Calculated properties

C14H12ClCoN11 in P21 by r2SCAN+rVV10 shifted to the HSE06 gap -> refractive index at 589 nm at 46° to the c axis 1.75, index of refraction at 589 nm along a principal axis tilted 25° from a 1.77, refractive index for 589 nm light polarised parallel to the b-axis 1.81
Rb5Cl2F3 in C2/m by HSE06 -> calculated energy band gap 6.56 eV
Na2CrTi2Se6 in P-1 by r2SCAN -> mean Na Bader volume 9.6 Å3, mean Cr Bader volume 10.6 Å3, mean Ti Bader volume 10.1 Å3, mean Se Bader volume 32.7 Å3
Bi4O4Se3 in Amm2 by r2SCAN -> electron effective mass for density of states calculations 0.92 mₑ, 300 K effective density of conduction-band states N_C 2.2e+19 cm^-3, energy difference between the first and second conduction bands 0.95 eV, m_h 0.54 mₑ, hole DOS effective mass 1.3 mₑ, hole effective density of states (Nv) at room temperature 3.9e+19 cm^-3
FeCoAl2 in P4/mmm by r2SCAN -> formation energy per atom -0.38 eV atom⁻¹
Ca4Fe9O17 in P1 by r2SCAN+U -> modulus of elasticity in shear 57.7 GPa, Young's modulus E 153 GPa, Poisson's ratio 0.32, crystallographic density D_x 4.36 g/cm³, bulk modulus of elasticity 145 GPa, universal anisotropy 0.14
Na5OI2Br in Immm by HSE06 -> calculated energy band gap 3.55 eV
Nd7NiBr12 in R-3 by r2SCAN+rVV10 -> formation energy per atom -1.82 eV atom⁻¹
C12H10N2PtS2 in C2/c by r2SCAN+rVV10 -> 2p orbital population per N atom (occupied states) 3.1, mean energy of the filled nitrogen 2p states measured from the valence band edge -6.40 eV, 1s orbital population per H atom (occupied states) 0.6, mean energy of the filled hydrogen 1s states measured from the valence band edge -7.16 eV, 5d orbital population per Pt atom (occupied states) 8.5, mean energy of the filled platinum 5d states measured from the valence band edge -3.05 eV
Ce3PuO8 in R-3m by r2SCAN+U -> Pu-site μ_spin magnitude (incl. SOC) 3.49 μB, total spin magnetic moment with spin-orbit coupling 3.85 μB per formula unit
Cd2CoNpO6 in P2_1/c by r2SCAN+U shifted to the HSE06 gap -> refractive index at 589 nm at 61° to the c axis 2.40, index of refraction at 589 nm along a principal axis tilted 26° from a 2.45, refractive index for 589 nm light polarised parallel to the b-axis 2.45
Ba3(VO)2(PO4)4 in P-1 by r2SCAN -> band gap pressure coefficient 27.6 meV/GPa, calculated dE_g/d ln V -1.54 eV, calculated slope of the minimum direct gap vs. ln(V/V_0) -1.50 eV, bulk modulus of elasticity 55.8 GPa